## Mg3Sc in P63/mmc
DFT-PBEsol results
volume per atom: 22.4 Å³/atom